crystal & system & theory & remark & core-level Zn 2p binding-energy shift (relative to its element's mean in the defect-free film) [eV] \\
\hline
amorphous InGaZnO4 (cooled at 270 K/ps) & Zn atom (with a share of the trapped electrons; neighbours O at 1.98, 2.05 and 2.23 Å; nearest metal In at 2.66 Å; 1.99 Å from the defect) at an O vacancy holding one H (charge -1; as H on metal; the missing O was bonded to 2 In, 1 Ga and 1 Zn; nearest metals In at 1.9 Å, Ga at 1.9 Å, Zn at 2.0 Å, In at 2.7 Å and Ga at 3.6 Å) & r2SCAN ΔSCF & not checked against measurements; a learned potential made the glass; it may ionize in a larger cell; metals trap two of the electrons, and in HSE06 such forms are almost never as stable as charge +1; without the cell's charged background, about 0.2 eV higher per unit of positive charge & 0.16 \\